Simulation summary

When trigonal CsGd(SeO₄)₂ [#147] is calculated with r2SCAN + spin-orbit coupling, the magnetization due to electron spin is 0.35 T.